Computed values

## Fe23O25 in P-1
r²SCAN+U results
shear modulus μ: 68 GPa
E: 179 GPa
observed: Fe0.92O (alloy, wüstite, Fm-3m): shear modulus 46.1 GPa (single crystal, 298 K, Hill average from single-crystal moduli)